monoclinic Bi5SbAs6 (Cm); PBEsol; DOS within ~0.4 eV of EF: 0.187 states/eV per atom
orthorhombic Hf2ZrTaO8 (Pmm2); PBE; cell volume per atom: 11.2 Å3/atom
tetragonal ordered Si0.5Ge0.5O2 (I4_1md), -2% uniaxial strain along [001]; PBEsol+D3(BJ); cell volume per atom: 8.6 Å3/atom
tetragonal zirconium oxysulfide (ZrOS) (P-4m2); GW (G0W0 from PBEsol); calculated energy gap: 2.31 eV
epsilon-FeSi (P213), -0.8% biaxial strain in the (001) plane; r2SCAN; lowest q = 0 optical phonon frequency ν_opt (minus sign if imaginary): 232.3 cm^-1
NbTiGeSi3 (C2); PET-MAD-S 1.6 (machine-learned potential) (remark: without LO-TO splitting); ω_max(Γ): 381 cm^-1
In3Ga2P5 (R3m), -1.5% uniaxial strain along [11-20]; GFN1-xTB (tight binding); cell volume per atom: 24.4 Å3/atom
tetragonal Eu2CoAg (P4/mmm); PBEsol (remark: doubtful); E_form: -0.05 eV atom⁻¹
hexagonal CdIn (P-6m2); CHGNet 0.3.0 (machine-learned potential) (remark: without LO-TO splitting); ω_max(Γ): 37 cm^-1
CuAu-ordered Ga2SbAs (P-4m2); SevenNet-0 (machine-learned potential); bulk elastic modulus: 46 GPa
hexagonal Hf6BiSb (P-6m2); LDA; DOS within ~0.2 eV of EF: 1.232 states/eV per atom
tetragonal IrCo2CuAl2 (P-4m2); PET-OMat-S (machine-learned potential); cell volume per atom: 15.6 Å3/atom
orthorhombic TiNiSi, -1.5% uniaxial strain along [010]; MACE-MPA-0 (machine-learned potential); elastic strain energy: 1.406 meV per atom; σ (uniaxial, tension positive): -2.214 GPa
monoclinic NbPtSe4 (P2/m), at 1 GPa; PBE+D3(BJ); DOS within ~0.2 eV of EF: 0.626 states/eV per atom
BaAl2ZrO6 (I-42m); PBEsol; E_form: -3.02 eV atom⁻¹
monoclinic Al8C3Si3 (Cm), -1% biaxial strain in the (001) plane; PET-OMat-S (machine-learned potential); cell volume per atom: 15.7 Å3/atom
monoclinic ordered Ta0.5Nb0.5P (C2), -0.5% biaxial strain in the (010) plane; PBE; maximum distance from Nb to its first-shell neighbors: 2.540 Å; lattice strain Δd/d0 of the (010) planes: 0.463 %
HT-LCO; HSE03; calculated min. direct gap: 4.007 eV
trigonal Cu2ZrP2 (P-3m1), +2.4% uniaxial strain along [0001], other dimensions held; r2SCAN; DOS within ~0.2 eV of EF: 0.130 states/eV per atom
La2FeScO6 (P4/mmm), at 20 GPa; PBEsol; net spin moment: 0.22 μB per atom
trigonal ordered Si0.5Ge0.5 (P-3m1), +4.5% biaxial strain in the (0001) plane; revPBE; elastic strain energy: 45.36 meV per atom; direction-averaged in-plane stress σip (positive for tension): 6.603 GPa
monoclinic Hf6CN3 (Pm), +1.5% biaxial strain in the (100) plane; r2SCAN; maximum distance from Hf to its first-shell neighbors: 2.320 Å; lattice strain Δd/d0 of the (100) planes: -0.656 %
rhombohedral In2MnFeO6 (R3); PBE (remark: not the ground state); net spin moment: 0.70 μB per atom
CaSnHf2O6 (Amm2); SevenNet-l3i5 (machine-learned potential); lowest q = 0 optical phonon frequency ν_opt (minus sign if imaginary): 59.37 cm^-1
tetragonal aluminum thiophosphate (AlPS4) (P-42c), +2.4% biaxial strain in the (001) plane; GW (G0W0 from PBE); calculated energy gap: 4.05 eV
anatase-type tin dioxide, -1% uniaxial strain along [110]; PBE; calculated min. direct gap: 1.884 eV [measured: unstrained SnO2 (tetragonal, P42/mnm): band gap = 3.6 eV]
wurtzite cadmium telluride (P6_3mc), -3% biaxial strain in the (0001) plane; PBEsol; hole eff. mass (directional harmonic avg.): 0.165 m_e; elastic strain energy: 14.75 meV per atom; direction-averaged in-plane stress σip (positive for tension): -2.353 GPa [measured: unstrained CdTe (zincblende, F-43m): hole mass = 0.63 m_e (300 K)]
BeGeCTe (I212121), -0.8% uniaxial strain along [100]; r2SCAN; cell volume per atom: 16.8 Å3/atom
tantalum disulfide (TaS2), freestanding sheet, +1.2% biaxial strain in its plane; PBEsol; lowest q = 0 optical phonon frequency ν_opt (minus sign if imaginary): 221.1 cm^-1
orthorhombic InGa3AlSb5 (Imm2), +2.4% biaxial strain in the (001) plane, other dimensions held; PBE+D4 (remark: doubtful); elastic strain energy: 10.97 meV per atom
tetragonal BaCaTi2O6 (P4mm); PBE (remark: doubtful); conduction-band effective mass: 0.71 m_e
CdZn3S4 (P-43m); PBEsol; hole eff. mass (directional harmonic avg.): 0.355 m_e; GH: 28.95 GPa; E_Hill: 76.83 GPa; second-order elastic constant C11: 98.12 GPa; second-order elastic constant C12: 62.02 GPa